Calculated properties

formula & space group & system & method & density of electronic states g(E) within roughly 0.4 eV on either side of the Fermi level [states/eV per atom] \\
\hline
TaMoN2 & P-3m1 & neutral carbon at an interstitial site, 36-atom supercell & DFT-PBE & 0.363 \\